DFT results

Crystal, Symmetry, Case, Functional, Remark, Result
Mn in fcc Cu (at the Σ3 (112)[1-10] STGB), -, "substitutional (Cu replaced), solute loading 6.39 atoms per nm²", r2SCAN meta-GGA, -, "shortest Mn-Mn distance 2.53 Å; shortest Mn-Cu distance 2.56 Å; Bader charge of the Mn solute 0.58 e; expansion normal to the boundary, relative to the clean one 0.10 Å; magnetic moment of the Mn solute 3.85 μB"
hexagonal TaSi₂, P6₂22, "free-standing [10-10] NW (diameter 0.45 nm), periodic Ta₃Si₆ cell of 9 atoms, current parallel to the wire, at 300 K", r2SCAN meta-GGA, not checked against measurements; partly reconstructed from the ideal cut, ballistic conductance 1.98 G₀; ballistic conductance per cross-sectional area 0.979 ×10¹⁵ S/m²; ratio to the bulk's ballistic conductance per area 2.75; ratio to the bulk's conductivity (at the same constant relaxation time) 3.29